Rb2CuSbCl6 (P-3m1); DFT-PBE (remark: doubtful: it includes the strain energy of another functional's geometry); formation energy from the elements: -1.22 eV/atom